DFT results

compound, system, method, transition-state interatomic distance of the Ge–C bond made in the reaction [angstrom], transition-state interatomic distance of the Al–H bond made in the reaction [angstrom], TS bond length of the Ge–H bond that is cleaved [angstrom], TS bond length of the Al–C bond that is cleaved [angstrom], lower bound on the TS imaginary frequency [1/cm]
Ge(100)-(2×1)-H with singly H-terminated dimer atoms, "reaction Ge-H* + AlMe2(OiPr) → Ge-Me* + AlHMe(OiPr) (ligand's swap with surface hydrogen), 1.28 nm² surface cell", r²SCAN+rVV10, 2.48, 1.69, 1.82, 2.08, 190